DFT results

1. CoYCsSe<sub>3</sub> [Cmcm]: r²SCAN+rVV10 net magnetic moment μ 0.00 μB per atom
2. LaPtAuSi2 [I4mm]: r2SCAN meta-GGA net magnetic moment μ 0.00 μB per atom
3. Nb<sub>3</sub>Fe<sub>4</sub>RbO<sub>12</sub> [P1]: r²SCAN+U net magnetic moment μ 0.00 μB per atom
4. BeHgRb<sub>2</sub>F<sub>6</sub> [Fm-3m]: PBE0 net magnetic moment μ 0.00 μB per atom